GGA-PBEsol run on CaLa2TiO6 (space group P21/c) (remark: doubtful) finished: direction-averaged hole mass m_h (harmonic mean) = 3.158 m_0